{"formula": "tetragonal RuCuZn", "sg": "P4/nmm, No. 129", "xc": "PET-MAD-S 1.6 (machine-learned potential)", "B0 [GPa]": 154}
{"formula": "chalcopyrite CdSnP2", "sg": "I-42d", "case": "+4.5% shear strain between [001] and [100]", "xc": "HSE06 hybrid DFT", "theoretical direct band gap [eV]": 1.021, "strain energy per atom [meV per atom]": 7.135, "shear stress σs [GPa]": 1.993, "expt.": "unstrained CdSnP2 (I-42d): band gap = 1.16 eV (300 K, reflectance spectra)"}
{"formula": "hexagonal ScGa2", "sg": "P6/mmm, No. 191", "xc": "DFT (PBEsol)", "heat of formation [eV/atom]": -0.61}
{"formula": "tetragonal LaAs2O4I", "sg": "P4/mmm, No. 123", "xc": "DFT (PBEsol)", "lowest q = 0 optical phonon frequency ν_opt (minus sign if imaginary) [cm-1]": -256.5}
{"formula": "orthorhombic ordered BeCdSe0.5Te1.5", "sg": "Fmm2, No. 42", "xc": "r2SCAN meta-GGA", "remark": "without LO-TO splitting", "maximum zone-center phonon frequency (no LO-TO splitting) [cm-1]": 455}
{"formula": "rutile vanadium(IV) oxide", "sg": "P42/mnm, No. 136", "case": "at 5 GPa", "xc": "HSE06 hybrid DFT", "remark": "without LO-TO splitting", "maximum zone-center phonon frequency (no LO-TO splitting) [cm-1]": 842, "expt.": "VO2 (low-temperature phase, P21/c) at ambient pressure: highest zone-centre phonon = 710 cm⁻¹ (infrared-active, E perpendicular to a_m, infrared spectroscopy)"}
{"formula": "Sr2SI2", "sg": "P-3m1", "xc": "vdW-DF2", "remark": "without LO-TO splitting", "maximum zone-center phonon frequency (no LO-TO splitting) [cm-1]": 208}
{"formula": "tetragonal RuAuZn2", "sg": "P4/mmm, No. 123", "xc": "HSE06 hybrid DFT", "heat of formation [eV/atom]": -0.19}
{"formula": "Ga6N3PAs2", "sg": "P31m", "xc": "HSE06 hybrid DFT", "near-Fermi-level density of states (DOS, window half-width ≈ 0.4 eV) [states/eV per atom]": 0.070}
{"formula": "tetragonal silver indium ditelluride", "sg": "I-42m, No. 121", "xc": "GAM", "remark": "doubtful", "static relative permittivity": 11.2, "expt.": "AgInTe2 (I-42d): static permittivity = 16.1 (298 K)"}
{"formula": "B33 NiTi", "sg": "Cmcm", "case": "-0.5% biaxial strain in the (001) plane", "xc": "HSE06 hybrid DFT", "theoretical energy gap [eV]": 0.00, "expt.": "unstrained NiTi (phase not stated): band gap = 0 eV (metallic, no gap)"}
{"formula": "monoclinic MgCdV2O7", "sg": "C2, No. 5", "xc": "SCAN+rVV10", "conduction-band effective mass [m0]": 2.53}
{"formula": "orthorhombic Sn3Si6C", "sg": "Imm2, No. 44", "case": "+3% biaxial strain in the (001) plane, other dimensions held", "xc": "DFT (PBEsol)", "mean NN distance [Å]": 2.385, "min. C–1NN distance [Å]": 2.173, "maximum distance from C to its first-shell neighbors [Å]": 2.343}
{"formula": "tetragonal iron(III) arsenate", "sg": "I41md, No. 109", "xc": "PET-OMat-S (machine-learned potential)", "GH [GPa]": 91.95, "E_VRH [GPa]": 207.5, "C11 [GPa]": 345.8, "C12 [GPa]": -90.25, "C13 [GPa]": 16.99, "C33 [GPa]": 258.4}
{"formula": "rhombohedral lithium gallium ditelluride", "sg": "R-3m, No. 166", "xc": "r2SCAN meta-GGA", "density ρ [g cm⁻³]": 5.543, "mean NN distance [Å]": 2.881, "lattice parameter a [Å]": 4.039, "unit cell dimension c [Å]": 21.12, "average of the 6 shortest interatomic distances from the Li site [Å]": 3.007}
{"formula": "tetragonal WMo2Pt", "sg": "P4/mmm, No. 123", "xc": "DFT (PBEsol)", "near-Fermi-level density of states (DOS, window half-width ≈ 0.2 eV) [states/eV per atom]": 0.807, "mean carrier speed at the Fermi energy [10⁵ m/s]": 6.041, "GH [GPa]": 130.2, "E_VRH [GPa]": 341.4, "C11 [GPa]": 404.0, "C12 [GPa]": 250.8}
{"formula": "cubic CaPb3", "sg": "Pm-3m, No. 221", "xc": "r2SCAN meta-GGA", "lattice parameter a [Å]": 4.920, "density ρ [g cm⁻³]": 9.228, "mean NN distance [Å]": 3.479, "average bond length from Ca to its 12 closest atoms [Å]": 3.479, "expt.": "a = 4.9 Å (cP4)"}
{"formula": "orthorhombic Sr3ZnO4", "sg": "Cmmm, No. 65", "xc": "rMGGAC", "conduction-band effective mass [m0]": 0.35}
{"formula": "TaNbSi", "sg": "Fmmm", "xc": "r2SCAN meta-GGA", "average volume per atom [A^3/atom]": 16.2}
{"formula": "tetragonal NaTlS", "sg": "P4/nmm, No. 129", "xc": "HSE06 hybrid DFT", "theoretical direct band gap [eV]": 1.884}
{"formula": "cubic La4NiPt3Bi4", "sg": "P-43m, No. 215", "xc": "MACE-MPA-0 (machine-learned potential)", "average volume per atom [A^3/atom]": 27.3}
{"formula": "tetragonal FeNi2HgN", "sg": "P4/mmm, No. 123", "xc": "LDA (VWN)", "theoretical energy gap [eV]": 0.00}
{"formula": "trigonal ordered PbHg0.5Zn1.5Te3", "sg": "P3m1, No. 156", "xc": "HSE06 hybrid DFT", "heat of formation [eV/atom]": -0.41}
{"formula": "tetragonal MoCuAl4", "sg": "I4/mmm, No. 139", "xc": "DFT-LDA", "average volume per atom [A^3/atom]": 17.0}
{"formula": "orthorhombic AgSb", "sg": "Amm2, No. 38", "xc": "r2SCAN meta-GGA", "near-Fermi-level density of states (DOS, window half-width ≈ 0.2 eV) [states/eV per atom]": 0.461}
{"formula": "Li2LuBiTe4", "sg": "P2/m", "xc": "DFT (PBEsol)", "B0 [GPa]": 35}
{"formula": "RbLiMgS2", "sg": "I-4m2", "xc": "DFT (PBEsol)", "conduction-band effective mass [m0]": 0.28}
{"formula": "rhombohedral ordered Cd0.75Zn0.25Se", "sg": "R3m, No. 160", "case": "on the lattice of Cd3ZnS4", "xc": "PBE0+SOC", "theoretical direct band gap [eV]": 2.369}
{"formula": "orthorhombic V5Cu", "sg": "Cmmm, No. 65", "xc": "r2SCAN meta-GGA", "lattice parameter a [Å]": 4.282, "cell length b [Å]": 12.02, "unit cell dimension c [Å]": 3.023, "density ρ [g cm⁻³]": 6.794, "mean NN distance [Å]": 2.492}
{"formula": "monoclinic ordered In0.5AlGa0.5NSb", "sg": "Pm, No. 6", "xc": "MS0", "average volume per atom [A^3/atom]": 19.7}
{"formula": "Hf6NbCr2In3", "sg": "Cmmm", "xc": "r2SCAN+rVV10", "near-Fermi-level density of states (DOS, window half-width ≈ 0.4 eV) [states/eV per atom]": 0.683, "alloy formation enthalpy from the P4/mmm parent compounds Hf2CrIn and Hf2NbIn [meV per atom]": 18.24}
{"formula": "tetragonal SrIn2Se4", "sg": "I422, No. 97", "xc": "r2SCAN+D4", "static relative permittivity": 12.2}